Simulation summary

rhombohedral yttrium oxyfluoride, Ag-for-Y substitution, with the pure elements as reservoirs / DFT-HSE06 (remark: a hybrid suits this metal reservoir poorly; not checked against measurements) / defect formation energy with EF halfway between the VBM and CBM: 9.33 eV / thermodynamically stable charge state at EF = E_VBM + Eg/2: -2 e / defect formation energy at the valence band maximum (q = +2): 9.26 eV / defect formation energy at the valence band maximum (q = 0): 11.86 eV / defect formation energy at the valence band maximum (q = -1): 13.46 eV / defect formation energy at the valence band maximum (q = -2): 15.97 eV
amorphous Ta3N5 network, reaction Ta-N + CH3OH → Ta-OCH3 + H-N of one molecule with one Ta-N bond, at the bond with the lowest transition state found / rev-vdW-DF2 on r2SCAN+rVV10 geometries (remark: barely checked against measurements; a learned potential made the glass; probably about 0.2 eV too low, to judge by coupled cluster on molecules; the search is unsure in glasses with a metal; the molecule may have easier ways to react; the attacked bond doesn't fully break; includes the molecule's move from another atom, where it may react more easily) / activation energy Ea from the lowest-energy pre-reaction state at the bond: 0.57 eV
the reaction Al(N(CH3)2)3* → Al(N(CH3)2)2* + N(CH3)2* on Al-terminated RuAl(100) precovered with 11.2 F per nm², 1.61 nm² cell / harmonic transition-state theory on optB88-vdW//rev-vdW-DF2 (remark: the same calculation in rev-vdW-DF2 missed its lab check on clean surfaces' barriers; the barrier may be too high, as the path starts above the reactants' lowest state; the layer rearranges into a higher form than its reference, and a lower one may exist; the search may have missed a lower arrangement of the layer; any barrier to entering the layer is left out; may be too fast, as any rise to the separated fragments isn't counted) / common logarithm of the reaction probability per surface collision from the gas phase at 300 °C, layer blocking not included: 0.0
RuTi (space group Pm-3m), Ge on Ru's site, rich limits set by the pure elements or spontaneous vacancies, ignoring other compounds / DFT-r2SCAN (remark: not checked against measurements) / Ge impurity formation energy in the Ru-rich limit, referenced to bulk Ge: 1.35 eV / Ge impurity formation energy in the Ti-rich limit, referenced to bulk Ge: -0.34 eV
gaseous Fe(C8H18N3)2(tmeda) (C8H18N3 has SMILES CC(C)(C)N=N[N-]C(C)(C)C), from the crystal with space group C2/c, 2 formula units per primitive cell / rev-vdW-DF2 / dipole moment: 4.37 D / average Fe–N bond length: 2.313 Å
cyclo-C(CH)CCCHCH(O) adsorbed on Ir(100) / optB88-vdW//rev-vdW-DF2 (remark: the same calculation in rev-vdW-DF2 missed its lab check) / ΔEf (vs. CH4(g), H2O(g), H2(g)): 7.47 eV
diamond cubic silicon (space group #227), O in an interstitial position next to substitutional In, net spin 1 μB at charge 0 and 0 μB at charge -1 / HISS (remark: the pair isn't bound at some charges; one vibration describes it poorly; such barriers missed their lab check, and real ones can be far lower) / activation barrier for capture of an electron at charge 0, Marcus model: 0.20 eV / hole capture barrier from Marcus theory (initial charge state -1): 0.01 eV
Al2Sc (space group Fd-3m), free-standing 1.69 nm thick (110) film, 13 atomic layers, both faces Al-terminated, 300 K, current along [001] / RPBE on rescaled r2SCAN geometries (remark: not checked against measurements) / ballistic electrical conductance per unit width with a rigid -0.2 eV shift of the Fermi level: 10.6 G₀/nm / ballistic electrical conductance per unit width with a rigid -0.1 eV shift of the Fermi level: 8.89 G₀/nm / ballistic electrical conductance per unit width with a rigid +0.1 eV shift of the Fermi level: 8.10 G₀/nm / ballistic electrical conductance per unit width with a rigid +0.2 eV shift of the Fermi level: 7.98 G₀/nm
normal Si-O bond near the interface of a-Al2O3 on a-SiO2, 0.4 Å into the amorphous Al2O3 from interface 1, total charge 0, reaction: Si-O + H2 → Si-H + H-O / r2SCAN+rVV10 (remark: one path at one site in one model; not checked against measurements) / ΔE_rxn: 0.85 eV
dissociation of adsorbed CH3OH into CH3O* and H* on Ru(10-15) bearing 1.2 2,4-dimethylpentadienyl per nm², 1.69 nm² cell, dmpd: 2,4-dimethylpentadienyl / harmonic transition-state theory on rev-vdW-DF2 (remark: this method missed its lab check on clean surfaces' barriers; any barrier to entering the layer is left out) / common logarithm of the reaction probability per surface collision from the gas phase at 300 °C, layer blocking not included: 0.0
dinickel silicide (space group #62), Ga_i migration, axes b < a < c / optB86b-vdW on r2SCAN geometries (remark: not checked against measurements) / energy of the true interstitial relative to the lowest-energy configuration, in which it occupies a host site: 0.89 eV
non-crystalline In–Ga–Zn oxide with [In]:[Ga]:[Zn] = 1:1:2, In atom (bonded to 6 O; 3.90 Å from the defect) at an O vacancy (charge +2; the missing O was bonded to 2 In and 2 Zn; nearest metals Zn at 2.3 Å, In at 2.3 Å, In at 2.3 Å, Zn at 2.8 Å and Zn at 3.2 Å) / DFT-r2SCAN (remark: such values missed their lab check, which had only other elements; a learned potential made the glass) / ¹¹⁵In NQCC (C_Q): -180 MHz / asymmetry ηQ of the quadrupole coupling tensor: 0.78
N diffusion along the coincidence interface of Mo(110) with TiN(001), matched at 12:10 surface cells, rotated by 26.2°, TiN strained by -1.9% and -4.1% / DFT-PBEsol (remark: the same calculation in r2SCAN missed its lab check; an idealized interface) / segregation energy relative to the most stable site in bulk Mo (negative = favourable): -2.28 eV
MgZn7Se8 (space group F-43m), Ca on Mg's site, an ordered alloy / DD-RSH-CAM (remark: a charge may not be stable) / charge-state transition level (0/+2) referenced to the VBM: 0.15 eV / charge-state transition level (0/+2) under the CBM: 3.05 eV
InN(11-20) clean surface, reaction Ga(C2H5)3(g) → Ga(C2H5)2* + C2H5* (dissociative adsorption; Ga(C2H5)2 goes to the N atom and C2H5 to the In atom) at two bonded surface atoms (bare In and bare N), 1.40 nm² cell / rev-vdW-DF2//r2SCAN+rVV10 (remark: not checked against measurements) / energy of adsorption before reaction, with negative values for bound states: -1.88 eV / reaction energy relative to the separated reactants: -2.06 eV
a-InGaO (In:Ga = 1:2), Ga atom (bonded to 4 O; 2.48 Å from the defect) at interstitial H (charge -1; as a hydroxyl; nearest metals Ga at 2.5 Å, In at 2.6 Å, Ga at 2.8 Å, In at 2.9 Å and Ga at 2.9 Å) / LAK on r2SCAN geometries (remark: such values missed their lab check; a learned potential made the glass; metals trap two of the electrons, and in HSE06 such forms are almost never as stable as charge +1; includes a lasting rearrangement of the glass) / nuclear quadrupole coupling constant C_Q of ⁷¹Ga: 18.4 MHz